Computed values

Within r²SCAN, a neutral missing lithium atom (4-fold site) in alpha-LiH₂N (32-atom cell) is found to have a total magnetization of the cell of 1 μ_B and a maximum atom-resolved spin moment of 0.158 μ_B.

Within PET-OMat-S (machine-learned potential), Ba2SrCo3O6 (C2) is found to have a bulk modulus K of 82 GPa.

Within PBEsol, a slab model of the (100) surface of ZrGa₃ (about 10 Å thick) is found to have an electronic DOS in a window of about ±0.2 eV centered on the Fermi energy of 0.597 states/eV per atom.

Within HSE06@PBE, a 2D sheet of mercuric sulfate (HgSO₄) (Pmn2₁) (1 layer) is found to have a theoretical minimum direct band gap of 4.249 eV.

Within PET-MAD-S 1.6 (machine-learned potential), TaNbGeSe (P1) is found to have a formation energy from the elements of -0.50 eV per atom.

The (100) face of KLaTi₂O₆ (I4̄2m) (10.9 Å film) was studied in PBE (remark: doubtful: it includes the strain energy of another functional's geometry), where its surface energy per unit area equals 0.79 J m-2.

A neutral missing silicon atom (site 1 of 6) in Sn₂Si₆C₇Ge (P3m1) (48-atom cell, from the pure elements) was studied in PBEsol, where its E_form equals 6.81 eV.

Within PW91, a neutral missing oxygen atom in calcium sulfate (CaSO₄) (F4̄3m) (24-atom cell, from the pure elements) (remark: doubtful: it includes the strain energy of another functional's geometry) is found to have an E_form of 3.13 eV.